Calculated properties

## tetragonal Ca2MgIn2 [P4/mbm]
DFT (r2SCAN) results
nearest neighbours (In–In): 2.94 Å
nearest neighbours (Mg–In): 3.02 Å
nearest neighbours (Ca–In): 3.27 Å